Task: estimate the r2SCAN+rVV10 result for the reaction Al-N + HCl → Al-Cl + H-N of one molecule with one Al-N bond in amorphous AlN (at one 1.92 Å bond picked as typical, with the attacked Al bonded to 4 N, and the leaving N to 4 Al at angles of 102°, 106° and 124° to the bond, in the product) (remark: a learned potential made the glass; other bonds change too; the molecule falls apart with no barrier).
Answer: net charge on the attacked Al by Bader partitioning 2.39 e, QTAIM charge of the leaving N atom -1.98 e, Bader charge of the chlorine from the molecule -0.97 e and partial charge (Bader) on the transferred H 0.34 e

Task: estimate the one-shot HSE06 on r2SCAN+rVV10 orbitals and geometries result for a slab model of the orthorhombic Pca21 HfO2 (101) surface (free-standing, 8 cation layers) (polar c axis, OH⁻ groups added to the positive face and H⁺ ions to the negative face, 2 of each per 36 Å² surface cell) (remark: not checked against measurements; sensitive to the arrangement of H; the k-mesh can miss a band edge).
Answer: E_vac − E_CBM(bulk) at the positive polar face -0.02 eV and electron affinity from the bulk CBM at the negative polar surface -0.02 eV